Computed values

1. Pd5Au7, (100) film, about 13 Å thick ({10-12} on the underlying hexagonal axes), with Ag for the outermost Au: PBEsol mean distance to the closest neighbouring atom 2.776 Å, height difference Δz between the highest and lowest atoms 11.22 Å, substituent–host nearest-neighbor distance in the film 2.806 Å
2. La1 Si1 Zn1(11-20) slab (P6_3/mmc), 6.3-Å-thick slab: r2SCAN mean distance to the closest neighbouring atom 2.653 Å, film thickness measured between the outermost atomic centers 4.279 Å, shortest interatomic distance 2.376 Å
3. As1 N1 Zr2(110) slab (P4/mmm), 5.0-Å-thick slab: r2SCAN mean distance to the closest neighbouring atom 2.302 Å, film thickness measured between the outermost atomic centers 3.726 Å, shortest interatomic distance 1.987 Å
4. As1 Cd1 Ga1 S1(11-20) slab (R3m), 8.1-Å-thick slab: HSE06 mean distance to the closest neighbouring atom 2.391 Å, film thickness measured between the outermost atomic centers 6.583 Å, shortest interatomic distance 2.261 Å
5. Co1 Cu1 In3(11-20) slab (P3m1), 8.8-Å-thick slab: r2SCAN mean distance to the closest neighbouring atom 2.601 Å, film thickness measured between the outermost atomic centers 6.973 Å, shortest interatomic distance 2.538 Å
6. Au1 Pd4 Sc1(100) slab (Cmmm), 6.0-Å-thick slab: r2SCAN mean distance to the closest neighbouring atom 2.750 Å, film thickness measured between the outermost atomic centers 4.061 Å, shortest interatomic distance 2.717 Å
7. Li2 Ra1 S4 Si1(100) slab (I-42m), 9.9-Å-thick slab: r2SCAN mean distance to the closest neighbouring atom 2.351 Å, film thickness measured between the outermost atomic centers 9.187 Å, shortest interatomic distance 2.107 Å
8. Au4 Si1(110) slab (I-42m), 4.0-Å-thick slab: r2SCAN mean distance to the closest neighbouring atom 2.385 Å, film thickness measured between the outermost atomic centers 3.025 Å, shortest interatomic distance 2.363 Å
9. Ni1 P1 Pd1, thin film exposing the (100) face, ~14 Å thick, indexed on the ordered crystal's axes, outermost Ni replaced by Co: PBEsol mean distance to the closest neighbouring atom 2.245 Å, height difference Δz between the highest and lowest atoms 12.67 Å, substituent–host nearest-neighbor distance in the film 2.146 Å
10. N3 Nb1 Sr2(001) slab (C2/c), 6.2-Å-thick slab: HSE06 mean distance to the closest neighbouring atom 2.093 Å, film thickness measured between the outermost atomic centers 4.927 Å, shortest interatomic distance 1.839 Å
11. MgCN2 (P63/mmc), (11-20) surface, 6.5 Å film: HSE06 mean distance to the closest neighbouring atom 1.435 Å, film thickness measured between the outermost atomic centers 5.054 Å, shortest interatomic distance 1.215 Å
12. Al4 Cr1 Hf1(001) slab (Pmma), 13.1-Å-thick slab: r2SCAN mean distance to the closest neighbouring atom 2.588 Å, film thickness measured between the outermost atomic centers 10.89 Å, shortest interatomic distance 2.456 Å
13. Sn1 V8(101) slab (I4/mmm), 11.5-Å-thick slab: r2SCAN mean distance to the closest neighbouring atom 2.450 Å, film thickness measured between the outermost atomic centers 10.07 Å, shortest interatomic distance 2.254 Å
14. WPd3 (Pmmn), (100) surface, 6.8 Å film: r2SCAN mean distance to the closest neighbouring atom 2.661 Å, film thickness measured between the outermost atomic centers 4.558 Å, shortest interatomic distance 2.580 Å
15. La1 Rh1 Sn2(100) slab (Cmcm), 6.8-Å-thick slab: r2SCAN mean distance to the closest neighbouring atom 2.742 Å, film thickness measured between the outermost atomic centers 4.967 Å, shortest interatomic distance 2.544 Å
16. Mo2 O8 W1 (P-3m1), 2D sheet, 1 ML: r²SCAN+rVV10 mean distance to the closest neighbouring atom 1.788 Å, height difference Δz between the highest and lowest atoms 6.982 Å, lattice constant a 5.685 Å
17. Cd3 Mg1 S6 Zn2, thin film exposing the (10-10) face, film thickness ca. 12 Å, Miller–Bravais indices {11-20} in the hexagonal parent, O substitution at the outermost S positions: PBEsol mean distance to the closest neighbouring atom 2.243 Å, height difference Δz between the highest and lowest atoms 10.04 Å, substituent–host nearest-neighbor distance in the film 1.853 Å
18. Pt1 Te1(10-10) slab (P6_3/mmc), 7.3-Å-thick slab: r2SCAN mean distance to the closest neighbouring atom 2.760 Å, film thickness measured between the outermost atomic centers 5.899 Å, shortest interatomic distance 2.749 Å
19. In3 Ir1(100) slab (Pnma), 7.5-Å-thick slab: r2SCAN mean distance to the closest neighbouring atom 2.647 Å, film thickness measured between the outermost atomic centers 6.920 Å, shortest interatomic distance 2.608 Å
20. Nb1 Se4 Sn1 (C2/m), 2D sheet, 2-layer-thick film: r²SCAN+D3(BJ) (remark: doubtful: the cells may differ in a second way, such as a distortion that only some of them made, so their differences needn't come from the stated change) mean distance to the closest neighbouring atom 2.596 Å
21. ordered Hf0.5Zr1.5N(010) slab (Amm2), 15.2-Å-thick slab: r2SCAN mean distance to the closest neighbouring atom 2.231 Å, film thickness measured between the outermost atomic centers 14.28 Å, shortest interatomic distance 2.175 Å
22. Co1 Fe7(11-20) slab (P-6m2), 3.6-Å-thick slab: PBEsol (remark: doubtful: the cells may differ in a second way, such as a distortion that only some of them made, so their differences needn't come from the stated change) mean distance to the closest neighbouring atom 2.339 Å, film thickness measured between the outermost atomic centers 2.721 Å, shortest interatomic distance 2.319 Å
23. Pd3 Ta1(10-11) slab (P6_3/mmc), 13.2-Å-thick slab: r2SCAN mean distance to the closest neighbouring atom 2.650 Å, film thickness measured between the outermost atomic centers 12.62 Å, shortest interatomic distance 2.484 Å
24. As1 Bi1 K6(11-20) slab (P-6m2), 5.9-Å-thick slab: r2SCAN mean distance to the closest neighbouring atom 3.377 Å, film thickness measured between the outermost atomic centers 4.118 Å, shortest interatomic distance 3.240 Å